With HSE06, we obtain for AgGaMgTe3 [Cm] a volume of 31.9 Å³/atom.